SiH2OH(a) → SiHOH(a) + H(a) on the Ru(10-11) facet by r²SCAN+rVV10//rev-vdW-DF2 (remark: not checked against measurements) -> reaction energy E_rxn, non-interacting separate adsorbates -0.39 eV
reaction Al(acac)(CH3)* → Al(CH3)* + acac* on Mo(110), acac: acetylacetonate by rev-vdW-DF2 (remark: this method puts whole depositions too far uphill) -> reaction energy E_rxn, non-interacting separate adsorbates 0.36 eV